Simulation summary

According to r2SCAN, CaCo4Sn6 [I-42m] has a mean Bader basin volume (Ca) of 13.6 Å³, a mean Bader basin volume (Co) of 14.4 Å³ and a mean Bader basin volume (Sn) of 22.7 Å³.
According to r2SCAN, AlGa2Rh [Cmcm] has a volume of 15.1 Å³ per atom.